## m-ZrO₂, vacancy–La defect pair (Va(O)–La(Zr)), charge -2, spin 1/2, on the O site with 3 Zr at a mean 2.09 Å, about C1 symmetry, nucleus: Zr with 6 O at 2.16 to 2.46 Å, with the most spin
hybrid DFT (HSE06) results
remark: hardly checked against measurements for such a metal; much of the isotropic part may be the PAW potential's error; the isotropic part is numerically unsure by about 3 MHz; the orbital term is left out, and may be large; the isotropic part lacks core polarization
principal ⁹¹Zr hyperfine value (smallest in size): 0.57 MHz
principal ⁹¹Zr hyperfine value (middle in size): -36.2 MHz
principal ⁹¹Zr hyperfine value (largest in size): -39.8 MHz

## ordered Hf₀.₅Zr₀.₅O₂ (space group Pc), Y–Sc defect pair (Y(Hf)–Sc(Hf)), polar orthorhombic phase, Hf and Zr in alternate (001) planes, charge -1, spin 1/2, about C1 symmetry, nucleus: Zr with 7 O at 2.04 to 2.24 Å, 2.14 Å from the atom with the most spin
hybrid DFT (HSE06) results
remark: this charge is never the stable one; the isotropic part is numerically unsure by about 3 MHz; the isotropic part lacks core polarization
principal ⁹¹Zr hyperfine value (smallest in size): 6.79 MHz
principal ⁹¹Zr hyperfine value (middle in size): 7.37 MHz
principal ⁹¹Zr hyperfine value (largest in size): 8.18 MHz